Computed values

GGA-PBEsol run on CoZrMg (Cmcm) finished: Debye characteristic temperature from elastic data = 328.8 K
GGA-PBEsol run on Sr2Ni3 (Immm), (100) surface, 4.2 Å film finished: surface energy = 1.0 J/m2
r²SCAN run on Bi4Ag3MgSr2 (P-4m2), neutral Ag-site vacancy (V_{Ag}) (4-fold site), 30-atom cell finished: average DOS within approximately ±0.4 eV of the Fermi level = 0.164 states/eV per atom
HSE run on orthorhombic dicadmium stannate, neutral Sn interstitial (Sn_{i}), 28-atom cell finished: calculated maximum bandgap in the neighbourhood of the Fermi energy = 0.496 eV, calculated HOMO-LUMO energy gap ΔE_HL = 0.496 eV
GGA-PBEsol run on Tl5F3Br2 (C2/m), (010)-oriented surface, 8.6 Å film finished: EA = 2.6 eV
r²SCAN run on AlIn2N3 (P63mc), neutral Al-on-In antisite (Al_{In}) (site 1 of 2), 48-atom cell, from the pure elements finished: energy of formation = -3.0 eV
optB86b-vdW run on Al6As5Sb (R3), neutral Sb interstitial, 48-atom cell, from the pure elements (remark: doubtful: it includes the strain energy of another functional's geometry) finished: energy of formation = 3.6 eV
r²SCAN-L run on RuTaLiSi (F-43m) finished: calculated electronic band gap = 0.7 eV
optB88-vdW run on CaPdCd (Pnma) finished: average DOS within approximately ±0.4 eV of the Fermi level = 0.414 states/eV per atom
r²SCAN run on Zr5Ru (P4/mmm), neutral Ru vacancy, 24-atom cell (remark: doubtful: the average over energy may be far from the value at the Fermi level itself, and can even change the other way) finished: average DOS within approximately ±0.4 eV of the Fermi level = 1.111 states/eV per atom
N12 run on InAgMgSe2S (Cm) finished: m_e* = 0.12 m_0
HSE run on SnLiBr3 (R3c), substitutional Al on the Sn site (Al_{Sn}), 1 in 8 finished: calculated maximum bandgap in the neighbourhood of the Fermi energy = 1.980 eV, calculated HOMO-LUMO energy gap ΔE_HL = 1.980 eV, total magnetic moment per cell = 1 Bohr magnetons, largest local spin magnetic moment μ_spin = 0.336 Bohr magnetons
r²SCAN run on W2TiSiC4 (P3m1) finished: enthalpy of formation = 0.1 eV per atom
HSE run on PbLi2S2Se (Cmc21) (remark: doubtful) finished: m_e* = 0.77 m_0
r²SCAN run on ZnBi2MnO6 (R3), neutral O interstitial, 30-atom cell, from the pure elements finished: energy of formation = 1.3 eV
BLYP run on La5Si3O (P63/mcm), substitutional Cl on the O site (Cl_{O}), 1 in 4 finished: average DOS within approximately ±0.4 eV of the Fermi level = 0.719 states/eV per atom
BEEF-vdW run on CoLa2MgC (P4/mmm), substitutional P on the C site (P_{C}), 1 in 6 finished: average DOS within approximately ±0.4 eV of the Fermi level = 0.765 states/eV per atom
AM05 run on InIrO4 (P2/c), neutral In-site vacancy (V_{In}), 24-atom cell finished: average DOS within approximately ±0.4 eV of the Fermi level = 0.636 states/eV per atom
r²SCAN+D3(BJ)-ATM run on TaTlFr2O4 (Imm2), neutral Tl-on-Ta antisite (Tl_{Ta}), 32-atom cell, from the pure elements finished: energy of formation = 11.9 eV
r²SCAN run on MoPAs (C2/m) finished: unit cell dimension a = 8.803 Å, cell length b = 3.258 Å, lattice parameter c = 7.607 Å
PET-OMat-S (machine-learned potential) run on Ta4FeZn (P4/mcc) finished: arithmetic mean of the Voigt and Reuss shear moduli = 61.56 GPa, E_VRH = 165.7 GPa, elastic stiffness c11 = 264.7 GPa, elastic stiffness c12 = 136.8 GPa, elastic stiffness c13 = 147.8 GPa, elastic stiffness c33 = 221.6 GPa
r²SCAN run on VW4Si3 (I4/mcm), (101) surface, 6.4 Å film finished: nearest-neighbor distance averaged over all atoms = 2.498 Å, slab thickness d between the centres of the outermost atoms = 5.164 Å, shortest interatomic distance = 2.437 Å
PET-OMat-S (machine-learned potential) run on GaIn6PAs6 (P1), neutral Ga-on-As antisite (Ga_{As}) (site 3 of 6), 42-atom cell, from the pure elements finished: energy of formation = 1.7 eV
HSE run on KSbP2O8 (R-3), substitutional As on the O site (As_{O}) (4-fold site), 1 in 32 (remark: doubtful: it includes the strain energy of another functional's geometry) finished: substitution energy = 5.8 eV